DFT results

compound; case; method; bond length from W to oxo [Å]; shortest bond length from W to hydroxide [Å]; longest bond length from W to hydroxide [Å]; shortest bond length from W to water [Å]; longest bond length from W to water [Å]
[WO(OH)3(H2O)2] species in an aqueous medium; distorted octahedral, doublet; B3LYP-D4/C-PCM with no outer waters; 1.729; 1.953; 1.991; 2.185; 2.422